Q: What does rev-vdW-DF2 give for a W adatom on bare AlN(10-10) (remark: the same calculation in r2SCAN+rVV10 missed its lab check on barriers; assumes that the spin changes freely along the path)?
A: The activation energy for adatom hopping along the easiest direction is 0.542 eV.

Task: estimate the optB88-vdW//rev-vdW-DF2 result for the reaction Ru(tmm)(CO)2* → Ru(tmm)(CO)* + CO* on Ru/Si-terminated CsCl-type RuSi(110) (tmm: trimethylenemethane) (remark: this method puts whole depositions too far uphill).
Answer: ΔEr (each adsorbed species calculated separately) -0.27 eV

Q: What does r2SCAN+rVV10 give for the reaction H* + H* → H2(g) (recombinative desorption) at two neighbouring atoms of a step's edge (Ge-H and Ge-H) on H/Si(001)-(2×1) with unrebonded SB-type steps (4.73 nm² surface cell) (remark: this method missed its lab check on barriers; a spin crossing wasn't calculated; a state with two lone dangling bonds may have a lower, spin-polarized form; includes a rearrangement after desorption)?
A: The overall barrier height, largest energy difference between any state and a later, higher one, counting desorption is 1.90 eV.

Task: estimate the ωB97M-V//ωB97X-D3(BJ) result for gaseous MoCl2(PMe3) (name: dichloro(trimethylphosphine)molybdenum).
Answer: Mo 4d component of the MO emptied upon vertical ionization 71 %, Cl 3p component of the MO emptied upon vertical ionization 26 % and √⟨r²⟩ of the orbital emptied upon vertical ionization 1.6 Å

Q: What does DFT-PBEsol give for the band of the antisymmetric C-H stretch of CH3 bonded to Ge (2 modes per cell) at the reacting site after the step SiH3CH3(g) → SiH3* + CH3* (at the two atoms of one dimer (bare Ge and bare Ge)) on Si(001)-2×1 with all other surface sites capped by H (cell area 2.4 nm²) (remark: the product may have lower forms)?
A: The average length of the stretching bonds is 1.101 Å.

Q: What does LAK on r2SCAN geometries give for an In atom (neighbours O at 2.11, 2.11, 2.14, 2.17 and 2.19 Å; nearest metal Zn at 2.88 Å; 4.65 Å from the defect) at an O vacancy (charge +1; the missing O was bonded to 2 In and 1 Ga; nearest metals In at 2.3 Å, In at 2.4 Å, Ga at 2.9 Å, In at 3.0 Å and Zn at 3.4 Å) in a-InGaZnO (In:Ga:Zn = 2:3:1) (remark: a learned potential made the glass; it may ionize in a larger cell; this form is never the stable one in HSE06)?
A: The local s spin magnetization inside the PAW sphere is 0.007 electrons, the p-orbital spin population in the atom's PAW sphere is -0.001 electrons and the d contribution to the atomic spin moment inside the PAW sphere is 0.000 electrons.

Q: What does r2SCAN-D4/SMD//B3LYP-D4 with no outer waters give for the binding of Cl⁻ to [HfCl4(H2O)2] in water to give [HfCl5(H2O)]⁻ and H2O (remark: the same calculation in ωB97M-V/SMD missed its lab check; the method's mean absolute error on like measurements is 8.8 log units)?
A: The binding constant expressed as log10 K at 25 °C is 7.3.

Q: What does DFT (r2SCAN) give for interstitial N in InGaZnO4 (P2/m) (with its cations ordered, in its lowest form at each charge) (remark: the supercell may bias an open shell's anisotropy; not checked against measurements)?
A: The lowest principal value of the defect elastic dipole, q = +2, Fermi energy at the valence-band maximum (expansion positive) is 7.6 eV, the middle principal elastic dipole moment at charge +2, Fermi level at VBM (sign convention: positive expands the crystal) is 18.7 eV and the P1 in the +2 charge state for EF = Ev (elastic dipole principal values ordered P1 ≥ P2 ≥ P3, positive for dilatation of the crystal) is 27.1 eV.

Q: What does DFT (LDA) give for wurtzite AlN with Ca on 12.5% of the cation sites and Si on 12.5% of the cation sites (stress-free, one quasi-random Al36Ca6Si6N48 cell, single domain) (remark: not checked against measurements)?
A: The elastic tensor component C11 is 324 GPa, the elastic tensor component C12 is 139 GPa, the elastic tensor component C13 is 113 GPa, the elastic tensor component C33 is 307 GPa and the elastic tensor component C44 is 94 GPa.

Q: What does r2SCAN-D4//ωB97X-D3(BJ) give for the gas-phase electron-impact dissociative ionization IrO2Br + e⁻ → O⁺ + IrOBr + 2e⁻ (remark: not checked against measurements)?
A: The thermochemical threshold at 0 K is 19.03 eV.

Task: estimate the ωB97M-V//ωB97X-D3(BJ) result for gaseous Fe(CO)2(NH3) (name: amminedicarbonyliron) (remark: not checked against measurements; spin-contaminated).
Answer: IP_ad 5.66 eV

Task: estimate the DFT (r2SCAN) result for aluminum at the silicon position (Al_{Si}) in zircon-type hafnium silicate (total spin moment of 1 μB in the 0 charge state and 0 μB in the -1 charge state) (remark: the same atoms are lower as another defect; such values missed their lab check).
Answer: effective mode energy in charge state 0, one-dimensional 0/-1 configuration coordinate 24 meV, ΔE_rel at q = -1, initial geometry q = 0 0.44 eV, Huang–Rhys factor in charge state -1, starting from the geometry of charge state 0 7.4, effective mode energy in charge state -1, one-dimensional 0/-1 configuration coordinate 32 meV and FWHM at 0 K of the luminescence from electron capture by a centre of charge 0 0.44 eV

Task: estimate the rev-vdW-DF2 result for the reaction CH3CH2CH2CH* → CH3CH2CH2C* + H* on Ir(111) (remark: not checked against measurements).
Answer: ΔEr (each adsorbed species calculated separately) -0.87 eV

Task: estimate the TASK result for an unsaturated Si bond with three Si back-bonds near the SiO2/Si0.75Ge0.25(001) interface, Si0.75Ge0.25 being strained to Si (0.8 Å from interface 2 on the Si0.75Ge0.25 side) (remark: one site in one model; shallow levels aren't counted).
Answer: stable charge state at the VBM of Si0.75Ge0.25 0.00 e and q(EF = E_CBM), Si0.75Ge0.25 -1 e

Task: estimate the DFT (r2SCAN) result for tin at the silicon position (Sn_{Si}) in quartz (silica) (P3221).
Answer: QTAIM charge of the Sn atom with the defect in the 0 charge state 2.59 e, QTAIM charge of the Sn atom with the defect in the -1 charge state 1.99 e and QTAIM charge of the Sn atom with the defect in the -2 charge state 1.46 e

Q: What does ωB97X-D3(BJ) give for the product complex of the gas-phase ligand exchange TiI4 + Al(N(CH3)2)3 → Ti(N(CH3)2)I3 + Al(N(CH3)2)2I (singlet)?
A: The r(Ti–I) of the scissile bond is 4.32 Å, the Mayer bond order (MBO) of the Ti–I bond cleaved during the reaction is 0.00, the r(Al–N) of the scissile bond is 1.94 Å, the Mayer bond order (MBO) of the Al–N bond cleaved during the reaction is 0.61, the Ti–N distance (bond formed in the reaction) is 2.11 Å and the Ti-N MBO (bond formed on reaction) is 0.67.